Calculated properties

rock-salt SrO in Fm-3m, W substituting for Sr, 1 in 16 by r²SCAN -> ΔE_sub 7.12 eV
2×2×2 charge-density-wave titanium diselenide, sheet, 2-layer stack by MS1 -> E_vac − E_CBM 5.34 eV
GaFeV2 (110) surface in Ama2, No. 40, t_film = 5.6 Å by GGA-PBEsol (remark: doubtful) -> avg. NN distance rNN 2.312 Å, film thickness t from the outermost nuclear positions 4.600 Å, minimum nearest-neighbour distance 2.107 Å
Ru3CoMn2Ca3P6 in F222, No. 22 by SOGGA11 (remark: doubtful: it includes the strain energy of another functional's geometry) -> formation energy per atom -0.90 eV/atom